Computed values

r2SCAN meta-GGA predicts that a (010)-oriented surface of Li₂Ba₂ThS₅ (lithium barium thorium sulfide) in C2/m, #12 (8.4 Å film) has a valence band maximum below the vacuum level of 4.84 eV.
DFT (PBEsol) gives a (001)-oriented surface of Au₂Al intermetallic in I4₁/amd, #141 (22.8 Å film) (remark: doubtful) a γ_surf of 0.66 J/m^2.
MACE-MPA-0 (machine-learned potential) predicts that Cd substituting for Zn in CaZnF5 in C2/c (1 in 4) has a substitution energy of 0.79 eV.
r2SCAN meta-GGA predicts that TiWMo₂Si₈ (titanium tungsten molybdenum silicide) in P4/mmm, #123 has a DOS within ~0.4 eV of E_F of 0.207 states/eV per atom.